Calculated properties

With PET-OMat-S (machine-learned potential), we obtain for CoRh2O4 (Fd-3m) (-1.5% biaxial strain in the (001) plane) an energy relative to the unstrained cell of 3.241 meV/atom and a mean in-plane stress, positive in tension of -3.279 GPa.

Calculations on NiCu5 (C2/m) (-2% biaxial strain in the (001) plane) with DFT (PBEsol) yield a density of states within about 0.2 eV of the Fermi level of 0.405 states/eV per atom and an energy relative to the unstrained cell of 12.75 meV/atom.